crystal	system	functional	net magnetic moment [μB/atom]
Pt$_4$AgCu$_5$	(101)-cut slab, about 8 Å thick ({501} on the underlying tetragonal axes), with Co for the outermost Cu	HSE06 hybrid DFT	0.1